SnGeTi2O8 (Pmmm) (+0.8% uniaxial strain along [001]) was studied in GGA-PBEsol, where its cell volume per atom equals 10.7 A^3/atom. Hf4CN3 (Cmmm) was studied in GGA-PBEsol, where its cell volume per atom equals 11.7 A^3/atom. Within GGA-PBEsol, the lanthanum hafnium zirconium oxide La4HfZr2O12 (R-3) (uniaxially strained by -1% along [11-20]) is found to have a cell volume per atom of 13.4 A^3/atom. Within r²SCAN, the lanthanum strontium niobium oxide LaSr2NbO6 (P4/mmm) is found to have a cell volume per atom of 16.1 A^3/atom.